Computed values

Ga$_6$P$_4$SbAs (Cm, monoclinic) by PBEsol → hole mass (harmonic mean over directions) 0.146 m_e, shear modulus (Hill average) 46.65 GPa, Young's modulus (Hill average) 116.0 GPa, Poisson's ratio (Hill average) 0.243, Vickers hardness (empirical estimate) 7.045 GPa
Ga2PAs (R3m) by SevenNet-0 (machine-learned potential) → bulk modulus 66 GPa